Calculated properties

| Crystal | Symmetry | Case | Method | Result |
|---|---|---|---|---|
| Al2SbO5F | Pnma | - | DFT (r2SCAN) | bulk modulus 200 GPa |
| CrSi2O7 | C2 | - | hybrid DFT (HSE06) | calculated min. direct gap 4.22 eV |
| intermetallic Ta3Ru | Immm | - | DFT (r2SCAN) | atomic volume 16.8 A^3/atom |
| rubidium palladium sulfide (Rb2Pd3S4) | Fmmm | neutral vacant sulfur site (Va_{S}) | DFT (r2SCAN) | total magnetic moment difference (cell with one vacancy minus perfect cell) 0.00 Bohr magnetons |
| tantalum technetium germanide (Ta11TcGe24) | C222 | - | DFT-PBEsol | bulk modulus 167 GPa |
| scandium hafnium nitride (Sc2Hf7N10) | P-1 | helium interstitial (He_{i}) | DFT (r2SCAN) | change in total magnetic moment of the cell on adding one He atom 0.00 Bohr magnetons |
| Cu2HfCl6 | R-3 | (0001) surface | HSE06, with the vacuum from r²SCAN+rVV10 | ionisation energy calculated with HSE06 7.03 eV; depth of the HSE06 conduction band edge below the vacuum level at the most stable surface 3.47 eV |
| zinc beryllium telluride (ZnBeTe2) | I-42d | hydrogen interstitial (H_{i}) | r²SCAN+rVV10, against HSE06's band edges | donor energy level below the bottom of the conduction band 1.86 eV; acceptor level above the VBM 0.92 eV; min(E_T − E_V, E_C − E_T) for the deepest defect level 0.92 eV; defect formation energy of interstitial hydrogen in the +1 charge state for E_F at the top of the valence band 1.36 eV |
| intermetallic Ti3Ag2Al4 | Cmmm | - | DFT (r2SCAN) | E_form -0.30 eV/atom |
| NaOH·H2O | P-1 | - | r²SCAN+rVV10 | bulk modulus 31 GPa |
| Al5Ga2Th6CsGe2Si9 | P-6m2 | - | DFT (r2SCAN) | modulus of rigidity 40 GPa; E-modulus 102 GPa |
| Co9PtAl5Te2 | I4mm | - | DFT (r2SCAN) | atomic volume 13.6 A^3/atom |
| Ba3PO2N2H | C2/c | - | r²SCAN's harmonic phonons, and in part a learned potential's expansion of a structure that it relaxed and DFT didn't | ΔE_g(ZPR) with r²SCAN phonons -417 meV; vibrational correction to the static bandgap at 300 K from r2SCAN lattice dynamics -598 meV; dE_g/dT near 300 K (r2SCAN phonons) -0.933 meV/K |
| orthorhombic perovskite TcSrO3 | Pnma | - | hybrid DFT (HSE06) | atomic volume 12.3 A^3/atom |
| FeK4Sb3S8 | P-1 | - | r²SCAN+rVV10 | density 3.04 g/cc; energy above the lowest-energy combination of other phases 41 meV per atom; crystal binding energy relative to isolated atoms 3.47 eV/atom |
| titanium nitride (Ti4N3) | I4/mmm | - | DFT (r2SCAN) | modulus of rigidity 113 GPa; E-modulus 295 GPa |